DFT results

r²SCAN+rVV10 gives tetragonal (P42/nmc) ZrO2 with La on 3.12% of the cation sites, Y on 3.12% of the cation sites and compensating vacancies on 1.56% of the O sites (stress-free, one quasi-random Zr30LaYO63 cell) (remark: this method missed its lab check) an average clamped static dielectric constant of 46.6, a lowest principal clamped static permittivity ε^S of 21.1, an intermediate principal static dielectric constant at constant strain of 53.3 and a highest principal static relative permittivity at constant strain of 65.3.